DFT results

[PBE] TaMo3Se8 (Imm2), +1% biaxial strain in the (010) plane (remark: doubtful): electronic DOS in a window of about ±0.4 eV centered on the Fermi energy = 0.261 states/eV per atom
[vdW-DF-C09] Al8BC5 (R-3m), under uniaxial strain of +1.6% in the [0001] direction, other dimensions fixed (remark: doubtful): electronic DOS in a window of about ±0.4 eV centered on the Fermi energy = 0.152 states/eV per atom